Calculated properties

Zn$_{2}$SiO$_{4}$ in non-crystalline form, reaction Zn-O + HF → Zn-F + H-O of one molecule with one Zn-O bond, at one 2.09 Å bond picked as typical, with the attacked Zn bonded to 4 O, and the leaving O to 1 Si and 3 Zn at angles of 89°, 104° and 121° to the bond | PBE0-D3(BJ) on r2SCAN+rVV10 geometries (remark: the same calculation in r2SCAN+rVV10 missed its lab check on reaction energies; a learned potential made the glass; other bonds change too; the search is unsure in glasses with a metal; the molecule falls apart with no barrier) | reaction energy (from the free gas and the empty glass, negative if favourable) 0.51 eV
otherwise H-covered Ge(001)-2×1, reaction Br* + H* → HBr(g) (recombinative desorption) at facing atoms of two dimer rows (Ge-Br and Sn-H), 2.56 nm² cell | HSE06-D3(BJ)//r2SCAN+rVV10 (remark: not checked against measurements; a state with two lone dangling bonds may have a lower, spin-polarized form) | reaction energy (to the separated products) 2.34 eV
amorphous SiO$_{2}$ with a surface OH concentration of 4.1 × 10¹⁴ cm⁻², etch step (*O)3Si(OH) + HF(g) → (*O)2SiF(OH) + *OH (HF breaking the Si-O back bond, with a neighbouring group of the surface as the proton's relay), at a site where one Si atom starts bonded to O at 1.60, O at 1.63, O at 1.64, O at 1.64 Å, 1.45 nm² cell | r2SCAN+rVV10 (remark: not checked against measurements; one patch of a glass that a learned potential made; one site of one small amorphous model; the surface is metastable, as it has a lower form) | reaction energy (from the separated reactants to the product) 0.07 eV | reaction energy (from the separated reactants to the product, at the best site found) -1.68 eV
reaction Mo(N(CH3)2)4(NH3)* → Mo(N(CH3)2)3(NH3)* + N(CH3)2* on Mo/N-terminated β-Mo2N(001) | rev-vdW-DF2 (remark: this method puts whole depositions too far uphill) | reaction energy (each species adsorbed separately) -1.37 eV
bare bixbyite Sc2O3(111), ligand transfer O* + SO2Cl2 → O-SO2Cl* + Cl*, which hands Cl to a top Sc atom (originally bonded to 5 O), 1.67 nm² cell | ωB97M-V//r2SCAN+rVV10 (remark: not checked against measurements; the ligand ends on another atom) | reaction energy (from the separated reactants to the product) -3.40 eV | reaction energy (from the separated reactants to the product, at the best site found) -3.78 eV
hydrogen-terminated 4H-SiC(0001) with one Si-H bond per top-layer Si atom, etch step (*C)3Si• + FNO(g) → (*C)3SiF + NO(g) (the dangling bond taking F from FNO), 0.98 nm² cell | HSE06-D3(BJ)//r2SCAN+rVV10 (remark: not checked against measurements; on the hexagonally stacked one of this polytype's two terraces) | reaction energy (from the separated reactants to the separated products) -3.86 eV | desorption energy of the gaseous product 0.11 eV
reaction MoH2Cp2* → MoH2(Cp)* + (Cp)* on Mo(110) | RPBE//rev-vdW-DF2 (remark: this method puts whole depositions too far uphill; an adsorbate's ring lies on the surface, and has nearly left its metal) | reaction energy (each species adsorbed separately) -0.68 eV
Ge(111), with one Cl on each top Ge atom, etch step (*Ge)3GeCl + F(g) → (*Ge)2GeClF + *Ge• (F• breaking the Ge-Ge back bond), 1.25 nm² cell | r2SCAN+rVV10 (remark: not checked against measurements) | reaction energy (from the separated reactants to the product) -2.33 eV
surface reaction N$_{2}$O(ads) → N$_{2}$(ads) + O(ads) on Rh(111) precovered with 1.9 ethylcyclopentadienyl groups per nm², 1.57 nm² cell | rev-vdW-DF2 (remark: not checked against measurements) | reaction energy (each species adsorbed separately) -2.23 eV
splitting of adsorbed H$_{2}$ into 2 adsorbed hydrogen atoms on the iridium (211) surface carrying 1.8 CH$_{2}$CHCH$_{2}$ species per square nanometer, 1.09 nm² cell | optB88-vdW//rev-vdW-DF2 (remark: not checked against measurements; it may split as it lands) | reaction energy (each species adsorbed separately) -1.30 eV
the reaction H2O* + Cl* → HCl* + OH* on Al-terminated Ni2Al3(10-11) | rev-vdW-DF2 (remark: not checked against measurements) | reaction energy (each species adsorbed separately) 0.69 eV
reaction Al(N(CH3)2)3* → Al(N(CH3)2)2* + N(CH3)2* on Al-terminated D023-ZrAl3(110) | optB88-vdW//rev-vdW-DF2 (remark: this method puts whole depositions too far uphill) | reaction energy (each species adsorbed separately) -0.65 eV